Crystal & Case & Theory & Remark & Result \\
\hline
carbon at the coherent interface between copper (111) and bilayer hexagonal BN & one solute atom per 0.66 nm², with BN strained 0.7% and 0.7% to fit a 1:1 surface-cell match at 0° rotation & r2SCAN+rVV10 & the same calculation in r2SCAN missed its lab check; an idealized interface, with no sites tried inside the BN; includes a transfer of charge that parted faces wouldn't have & Rice-Wang strengthening energy per solute atom (positive = strengthening, negative = embrittling), solute remaining on the BN surface 4.23 eV; change in interfacial work of separation ΔW_sep per area, solute on the BN side after fracture 1.03 J/m² \\
Ar-doped Σ13 (320)[001] symmetric tilt grain boundary in fcc Cu & one solute per 0.69 nm² of boundary area & RPBE & only its sign in r2SCAN was checked against measurements & Rice-Wang change in work of separation per solute atom, solute left in its as-cleaved position (negative if embrittling) -4.06 eV \\
W segregant at the Ta-terminated Rh(111)/WC-type TaN(0001) coincidence interface & one solute atom per 1.00 nm², with TaN strained 1.5% and 1.5% to fit a 16:13 surface-cell match at 13.9° rotation & DFT-PBEsol & the same calculation in r2SCAN missed its lab check; an idealized interface, with no sites tried inside the TaN; the conductor would break within itself first & free-surface minus interface segregation energy per solute atom (Rice-Wang, negative = embrittling), with the solute on the Rh fracture surface -0.45 eV \\
Nb segregating to the (21-31) twin boundary of hexagonal close-packed Ru & one solute per 0.93 nm² of boundary area & DFT-PBEsol & only its sign in r2SCAN was checked against measurements & solute-induced change in the work of separation per solute atom in the Rice-Wang model, lowest-energy site on either fracture surface (negative = embrittling) -0.17 eV \\
Mo-site Al at the commensurate MoSi2(110)/TaN(0001) heterointerface, with tetragonal MoSi2 and Ta-terminated TaN of WC type & one solute atom per 0.71 nm², with TaN strained 2.8% and 2.5% to fit a 4:9 surface-cell match at 0.1° rotation & RPBE & the same calculation in r2SCAN missed its lab check; an idealized interface, with no sites tried inside the TaN; the conductor would break within itself first & Rice-Wang strengthening energy per solute atom (positive = strengthening, negative = embrittling), solute remaining on the TaN surface -0.57 eV \\
Y-segregated Cu(111)/Ru(0001) coincidence interface & interfacial solute density of one atom per 0.72 nm², 13:12 surface cells in coincidence at 16.1°, ruthenium layer strained by -2.7% and -2.7% & RPBE & the same calculation in r2SCAN missed its lab check; an idealized interface, with no sites tried inside the Ru; the conductor would break within itself first & free-surface minus interface segregation energy per solute atom (Rice-Wang, negative = embrittling), with the solute on the Cu fracture surface -0.32 eV \\
Al substituting for Ni at the Σ3 (111)[1-10] symmetric tilt grain boundary in fluorite NiSi2 & one solute atom per 0.88 nm² & DFT-PBEsol & not checked against measurements; a lower, rearranged form isn't counted & solute-induced change in the work of separation per solute atom in the Rice-Wang model, lowest-energy site on either fracture surface (negative = embrittling) 0.87 eV \\
interstitial N at the metastable form of the coincidence interface of C54 TiSi2(001) with N-terminated wurtzite AlN(000-1) & 1 solute atom/0.79 nm², supercell matching 4:9 surface cells, rotation θ = 0.1°, ε(AlN) = 2.5%, 1.9%, with a < b < c & DFT-PBEsol & the same calculation in r2SCAN missed its lab check; an idealized interface, with no sites tried inside the AlN; the clean interface may be only metastable; the fracture surfaces are metastable; the conductor would break within itself first & Rice-Wang strengthening energy per solute atom (positive = strengthening, negative = embrittling), solute remaining on the TiSi2 surface -0.02 eV \\
Cu substituting for Mo at the (114)[1-10] symmetric tilt grain boundary in C11b MoSi2 & one solute atom per 0.81 nm² & DFT-PBEsol & not checked against measurements; the fracture surfaces are metastable & solute-induced change in the work of separation per solute atom in the Rice-Wang model, lowest-energy site on either fracture surface (negative = embrittling) -1.70 eV \\
Ru substituting for Co at the coincidence interface of Si-terminated CoSi2(111) with Ru(0001) & interfacial solute density of one atom per 0.86 nm², 7:13 surface cells in coincidence at 5.2°, ruthenium layer strained by 2% and 2% & RPBE & the same calculation in r2SCAN missed its lab check; an idealized interface, with no sites tried inside the Ru; the conductor would break within itself first & free-surface minus interface segregation energy per solute atom (Rice-Wang, negative = embrittling), with the solute on the Ru fracture surface 3.19 eV \\
B at the Σ11 (113)[1-10] symmetric tilt grain boundary in bcc W & one solute per 1.00 nm² of boundary area & DFT-r2SCAN & only its sign was checked against measurements & Rice-Wang change in work of separation per solute atom, solute left in its as-cleaved position (negative if embrittling) 0.66 eV; segregation-induced change in ideal work of fracture per unit area, solute staying at its as-cleaved site 0.11 J/m² \\
Hf at the Σ17 (530)[001] symmetric tilt grain boundary in bcc Mo & one solute atom per 0.87 nm² & RPBE & only its sign in r2SCAN was checked against measurements & solute-induced change in the work of separation per solute atom in the Rice-Wang model, lowest-energy site on either fracture surface (negative = embrittling) -0.29 eV \\
substitutional Zn at the Al site of the Σ5 (310)[001] symmetric tilt grain boundary in CsCl-type RhAl & one solute per 0.84 nm² of boundary area & DFT-PBEsol & not checked against measurements & solute-induced change in the work of separation per solute atom in the Rice-Wang model, lowest-energy site on either fracture surface (negative = embrittling) -0.01 eV \\
Ge at the coincidence interface of Cu(111) with Ta-terminated WC-type TaN(0001) & one solute atom per 0.66 nm², matched at 4:3 surface cells, rotated by 30°, TaN strained by -0.6% and -0.6% & DFT-PBEsol & the same calculation in r2SCAN missed its lab check; an idealized interface, with no sites tried inside the TaN; the conductor would break within itself first & free-surface minus interface segregation energy per solute atom (Rice-Wang, negative = embrittling), with the solute on the Cu fracture surface -0.39 eV \\
P at the coincidence interface of Cu(111) with Ti-terminated TiN(111) & one solute atom per 0.66 nm², matched at 4:3 surface cells, rotated by 30°, TiN strained by -2.4% and -2.4% & RPBE & the same calculation in r2SCAN missed its lab check; an idealized interface, with no sites tried inside the TiN; the conductor would break within itself first & Rice-Wang strengthening energy per solute atom (positive = strengthening, negative = embrittling), solute remaining on the TiN surface -1.33 eV \\
Al atom replacing W at the coincident-lattice interface between tetragonal WSi2(110) and the Si-terminated (111) face of 3C-SiC & one solute atom per 0.71 nm², with SiC strained -1.7% and -2.5% to fit a 4:9 surface-cell match at 0.2° rotation & DFT-r2SCAN & this method missed its lab check; an idealized interface, with no sites tried inside the SiC; includes a transfer of charge that parted faces wouldn't have & Rice-Wang strengthening energy per solute atom (positive = strengthening, negative = embrittling), solute remaining on the SiC surface -1.51 eV; change in interfacial work of separation ΔW_sep per area, solute on the SiC side after fracture -0.34 J/m² \\
Zr-segregated Cu(111)/3C-SiC(-1-1-1) coincidence interface, C-terminated & one solute atom per 0.72 nm², with SiC strained -1.4% and -1.4% to fit a 13:9 surface-cell match at 13.9° rotation & DFT-PBEsol & the same calculation in r2SCAN missed its lab check; an idealized interface, with no sites tried inside the SiC; includes a transfer of charge that parted faces wouldn't have & Rice-Wang strengthening energy per solute atom (positive = strengthening, negative = embrittling), solute remaining on the SiC surface -2.14 eV \\
Cu on Si at the coincident-site interface of tetragonal MoSi2 (110) and bcc Ta (110) & interfacial solute density of one atom per 1.06 nm², 3:7 surface cells in coincidence at 24.7°, tantalum layer strained by 1.4% and -3.1% & RPBE & the same calculation in r2SCAN missed its lab check; an idealized interface, with no sites tried inside the Ta; the conductor would break within itself first & free-surface minus interface segregation energy per solute atom (Rice-Wang, negative = embrittling), with the solute on the Ta fracture surface -0.25 eV \\
Al in place of Si at the coincidence-lattice heterointerface of C54 TiSi2(001) and body-centred cubic Ta(110) & 1.18 nm² of interface per impurity atom, 6:15 surface cell coincidence, in-plane misorientation 10.7°, Ta slab strained by 1.6% and 0.2%, a axis shortest and c axis longest & RPBE & the same calculation in r2SCAN missed its lab check; an idealized interface, with no sites tried inside the Ta; the conductor would break within itself first & Rice-Wang strengthening energy per solute atom (positive = strengthening, negative = embrittling), solute remaining on the TiSi2 surface 0.00 eV \\
Ag segregated to the coincidence interface between Mo(110) and TiN(001) & one solute atom per 0.84 nm², with TiN strained -1.9% and -4.1% to fit a 12:10 surface-cell match at 26.2° rotation & RPBE & the same calculation in r2SCAN missed its lab check; an idealized interface, with no sites tried inside the TiN; the fracture surfaces are metastable & free-surface minus interface segregation energy per solute atom (Rice-Wang, negative = embrittling), with the solute on the Mo fracture surface -1.30 eV \\
Zn at the coincidence interface of Ir(111) with Si-terminated 3C-SiC(111) & one solute atom per 0.77 nm², matched at 4:3 surface cells, rotated by 30°, SiC strained by 1.9% and 1.9% & DFT-PBEsol & the same calculation in r2SCAN missed its lab check; an idealized interface, with no sites tried inside the SiC; the conductor would break within itself first & free-surface minus interface segregation energy per solute atom (Rice-Wang, negative = embrittling), with the solute on the Ir fracture surface -0.20 eV \\
W-for-Al substitution at the CSL interface of Al3Sc(111) and WC-type TaN(0001) (Ta-terminated) & one solute atom per 0.87 nm², with TaN strained -1.6% and -1.6% to fit a 1:4 surface-cell match at 0° rotation & RPBE & the same calculation in r2SCAN missed its lab check; an idealized interface, with no sites tried inside the TaN; the conductor would break within itself first & Rice-Wang strengthening energy per solute atom (positive = strengthening, negative = embrittling), solute remaining on the Al3Sc surface 0.08 eV \\
Mn-segregated Ir(111)/Ti(0001) coincidence interface & interfacial solute density of one atom per 1.02 nm², 16:13 surface cells in coincidence at 13.9°, titanium layer strained by 2.7% and 2.7% & DFT-PBEsol & the same calculation in r2SCAN missed its lab check; an idealized interface, with no sites tried inside the Ti; the interface's composition is only metastable; a lower structure may exist; the conductor would break within itself first & free-surface minus interface segregation energy per solute atom (Rice-Wang, negative = embrittling), with the solute on the Ir fracture surface 0.15 eV \\
Mo_Ni substitutional defect at the coincidence interface between NiAl(110) and O-terminated SiO2(0001) (α-quartz) & one solute atom per 1.74 nm², with SiO2 strained 2.9% and 0.8% to fit a 15:8 surface-cell match at 30° rotation & DFT-PBEsol & the same calculation in r2SCAN missed its lab check; an idealized interface, with no sites tried inside the SiO2; the partner has distorted; the conductor would break within itself first; the fracture surfaces are metastable; the bare oxygen-rich face may have a lower form & Rice-Wang strengthening energy per solute atom (positive = strengthening, negative = embrittling), solute remaining on the NiAl surface 0.13 eV \\